Calculations on Bi2Ca2O5 [P2_1/c] with r2SCAN yield an electron effective mass at 3° from the c axis of 0.45 m₀, a b-axis electron effective mass of 1.4 m₀ and an effective electron mass at 3° to the a* axis of 19 m₀.